According to DFT (r2SCAN), non-centrosymmetric orthorhombic Pca21 ZrO₂ co-substituted with N on 3.12% of the anion positions and Cl on 3.12% of the anion positions (Pbcm-mediated uniform switching, O displaced through the metal planes, Zr₃₂O₆₀N₂Cl₂ supercell, no external stress) (remark: not checked against measurements) has a transition-state energy for polarization switching, relative to the initial polar state of 119.5 meV per formula unit, an energy difference between the reversed and initial states at fixed dopant positions of 5.7 meV per formula unit and a c-axis spontaneous polarization, half the polarization change on switching of 63.9 μC/cm².

According to r2SCAN+rVV10, Ca/Nb co-doped orthorhombic Pbcn HfO₂ with 6.25% Ca and 12.5% Nb on the cation sites (0 GPa, Hf₂₆Nb₄Ca₂O₆₄ quasirandom supercell, single configuration) has an effective coordination number around Nb of 5.4, an average length of bonds to Nb of 1.979 Å, an effective coordination number around Hf of 5.8, an average length of bonds to Hf of 2.081 Å, an effective coordination number around Ca of 6.0 and an average length of bonds to Ca of 2.300 Å.